Formula  Space group  Functional  Softest optical mode frequency at q = 0 (negative if unstable) [cm^-1]
Sr₄Cd₃Ga  #25  PBEsol  33.31
TaIr₂Al₃  #123  PET-OMat-S (machine-learned potential)  85.07
NbRuMo₆  #123  PET-OMat-S (machine-learned potential)  78.32
CsRbBi3  Fmmm  PET-OMAD-S (machine-learned potential)  21.48